First-principles data

## Ti2HfBi in P4/mmm, on the lattice of Ti2TaBi
GGA-PBEsol results
remark: without LO-TO splitting
highest phonon wavenumber at q = 0 (without LO–TO splitting): 234 cm^-1

## CrTiWN3 in P3m1
PET-OMat-S (machine-learned potential) results
remark: without LO-TO splitting
highest phonon wavenumber at q = 0 (without LO–TO splitting): 611 cm^-1

## CaIr2Zr2 in I4/mmm
r²SCAN+rVV10 results
N(E) within ~0.2 eV of E_F: 0.695 states/eV per atom

## MnNb2Ta in Immm
GGA-PBEsol results
remark: without LO-TO splitting
highest phonon wavenumber at q = 0 (without LO–TO splitting): 279 cm^-1